An O atom (bonded to 1 Ga and 2 Zn; 3.93 Å from the defect) at an O vacancy (charge +2; the missing O was bonded to 3 In and 1 Ga; nearest metals Ga at 2.1 Å, In at 2.3 Å, In at 2.4 Å, In at 2.5 Å and Zn at 3.1 Å) in a-InGaZnO4 was studied in r2SCAN meta-GGA (remark: not checked against measurements; a learned potential made the glass; includes a lasting rearrangement of the glass; without the cell's charged background, about 0.2 eV higher per unit of positive charge; with the core hole its sign may differ), where its initial-state O 1s core-level shift (CLS) from the mean O binding energy in the defect-free film equals -0.09 eV and its initial-state O 1s core-level shift (CLS) from the same atom's binding energy in the pristine structure equals 0.45 eV.